Simulation summary

AgInSe₂ (space group No. 156) by PBEsol => min. optical phonon freq. at Γ (imag. as negative) 24.93 cm^-1
CHfNTi (space group No. 123) by PET-MAD-S 1.6 (machine-learned potential) => min. optical phonon freq. at Γ (imag. as negative) 190.3 cm^-1
Ge₂Si₄VW₂ (space group No. 69) by PBE => min. optical phonon freq. at Γ (imag. as negative) 120.3 cm^-1
ordered BiSbSe₀.₅Te₂.₅ (space group No. 12) by SevenNet-0+D3(BJ) (machine-learned potential) => min. optical phonon freq. at Γ (imag. as negative) 30.42 cm^-1
Cu₄Pt (space group No. 166) by MEAM (force field) => min. optical phonon freq. at Γ (imag. as negative) 51.81 cm^-1
Fe₃Ni₂Pt (space group No. 12) by MACE-MPA-0 (machine-learned potential) => min. optical phonon freq. at Γ (imag. as negative) 118.0 cm^-1
ordered Sn₀.₅Si₀.₅C (space group No. 122) by PET-OMat-S (machine-learned potential) => min. optical phonon freq. at Γ (imag. as negative) 163.2 cm^-1
RbLaF4 (space group R-3m) by PET-MAD-S 1.6+D3(BJ) (machine-learned potential) => min. optical phonon freq. at Γ (imag. as negative) 68.00 cm^-1
ordered NiGe₀.₅Si₀.₅ (space group No. 31) by PBE => min. optical phonon freq. at Γ (imag. as negative) 119.1 cm^-1
ordered W₀.₂₅Mo₀.₇₅ (space group No. 12) by MACE-MPA-0 (machine-learned potential) => min. optical phonon freq. at Γ (imag. as negative) 131.0 cm^-1
Ta2VC3 (space group Immm) by MACE-MPA-0 (machine-learned potential) => min. optical phonon freq. at Γ (imag. as negative) 101.1 cm^-1
FeRu₃ (space group No. 194) by PET-OMat-S (machine-learned potential) => min. optical phonon freq. at Γ (imag. as negative) 106.6 cm^-1
ordered Cd₀.₈Hg₀.₂Te (space group No. 44) by MACE-MPA-0+D3(BJ) (machine-learned potential) => min. optical phonon freq. at Γ (imag. as negative) 21.18 cm^-1
Cd2Zn3S3Se2 (space group R3m) by Stillinger-Weber (force field) => min. optical phonon freq. at Γ (imag. as negative) 49.42 cm^-1
Cu₃In₂O₆Sc (space group No. 12) by PBEsol => min. optical phonon freq. at Γ (imag. as negative) 58.51 cm^-1
CoCu₂ (space group No. 139) by PBEsol => min. optical phonon freq. at Γ (imag. as negative) 155.9 cm^-1